At the HSE06 level, a defect pair of substitutional B on the Mg site and substitutional Ti on the Mg site in magnesium oxide (MgO) (Fm-3m) (charge 0, spin 3/2, about C1 symmetry, nucleus: Mg with 6 O at 2.02 to 2.12 Å and 1 B at 2.53 Å, 4.26 Å from the atom with the most spin) (remark: a state with opposed spins is lower; the ground state is unsure) shows a ²⁵Mg NQCC of -3.69 MHz, a η_EFG of 0.25, a net spin within the atom's Voronoi cell of 0.006 electrons and a PAW-sphere s spin population of the atom of 0.002 electrons.
According to PBEsol on HSE06 geometries, a defect pair of substitutional Mg on the B site and a missing N atom in hexagonal boron nitride (at the measured lattice, charge -1, spin 1/2, about Cs symmetry, nucleus: Mg with 3 N at 1.91 to 2.34 Å, part of the defect, 2.36 Å from the atom with the most spin) has a ²⁵Mg NQCC of 17.3 MHz and a net spin within the atom's Voronoi cell of 0.081 electrons.
At the PBEsol on HSE06 geometries level, a defect pair of substitutional Mg on the Al site and substitutional N on the O site in α-aluminum oxide (R-3c) (charge +3, spin 1/2, about C1 symmetry, nucleus: Mg with 5 O at 1.89 to 2.16 Å and 1 N at 2.11 Å, part of the defect, 2.11 Å from the atom with the most spin) shows a ²⁵Mg NQCC of -13.8 MHz and a net spin within the atom's Voronoi cell of 0.007 electrons.
At the DD-PBE0 on HSE06 geometries level, a defect pair of substitutional F on the O site and substitutional Mg on the Hf site in ferroelectric orthorhombic hafnia (charge 0, spin 1/2, on the O site with 3 Hf at a mean 2.10 Å, about C1 symmetry, nucleus: Mg with 6 O at 2.08 to 2.30 Å and 1 F at 2.33 Å, part of the defect, 2.1 Å from the atom with the most spin) (remark: this charge is never the stable one; the electron may be partly the host's own) shows a ²⁵Mg NQCC of 8.80 MHz and a net spin within the atom's Voronoi cell of -0.005 electrons.
According to DD-PBE0 on HSE06 geometries, Mg on Si's site next to S on O's site in α-quartz SiO2 (P3221) (charge -1, spin 1/2, about C1 symmetry, nucleus: Mg with 3 O at 1.83 to 1.89 Å and 1 S at 2.53 Å, part of the defect, 2.53 Å from the atom with the most spin) has a ²⁵Mg NQCC of 27.4 MHz and a net spin within the atom's Voronoi cell of -0.003 electrons.